{"compound": "Sc₆Ru₄FeCo", "space_group": "No. 51", "system": "2:2 superlattice", "method": "PBEsol", "mean interatomic distance between iron and its 8 nearest neighbouring atoms [angstrom]": 2.743}